Within r2SCAN shifted to the HSE06 gap, Li2HfN2 in P-3m1 is found to have a n⊥c (λ = 589 nm) of 2.69 and a refractive index along the c axis at 589 nm of 2.39.